First-principles data

Calculations on a neutral N vacancy (VN) (site 2 of 3) in Ti4MgN5 [Immm] (50 atoms per supercell) with r²SCAN yield a D(E) averaged from about 0.4 eV below to about 0.4 eV above EF of 0.320 states/eV per atom.
With r²SCAN, we obtain for a neutral Ge-on-Si antisite (GeSi) in Sn3Ge7Si2 [C2] (36 atoms per supercell) a mean outward displacement of first-shell atoms from the defect site of 0.043 Å and a largest atomic shift in the host crystal of 0.051 Å.
With HSE06+D3, we obtain for a sheet of Sn3Ge2S2Se8 [Cm] (1 layer) a calculated min. direct gap of 1.148 eV.
Calculations on a (001)-oriented surface of alpha-cristobalite silicon dioxide [P41212] (7.0 Å thick layer) with SCAN yield an ionization potential (IP) of 8.4 eV. In experiments on SiO2 (amorphous), the ionisation energy is 9.4 eV.